Simulation summary

compound  system  functional  remark  absolute IR intensity A per cell (E-field perpendicular to the surface) [km/mol]
hydroxylated (101) face of α-cristobalite SiO<sub>2</sub> with 4.9 OH nm⁻² present as single silanols  band of the scissor of OH2 bonded to La (one mode per cell) at the reacting site before the step La-O-H* + HfCl4 → La-O-HfCl3* + HCl (earlier: LaCp3 binds at O-H and loses Cp as CpH, then H2O replaces the grafted group's Cp with OH, releasing CpH (twice)), computational cell 1.6 nm² in area  r²SCAN+rVV10  not checked against measurements; other bonds also changed, which the equation doesn't show  36